Calculated properties

- BaSrPt2Ni2 (Imm2): LDA (remark: doubtful: it includes the strain energy of another functional's geometry) enthalpy of mixing ΔH_mix from the Imma end members SrPtNi and BaPtNi 13.13 meV per atom